DFT results

ScSnSbTe4 [R3m] / hybrid DFT (HSE06) (remark: doubtful: it includes the strain energy of another functional's geometry) / formation energy: -0.62 eV per atom
AuInAg2 [P4mm] / hybrid DFT (HSE06) (remark: without LO-TO splitting) / highest zone-center phonon: 142 cm⁻¹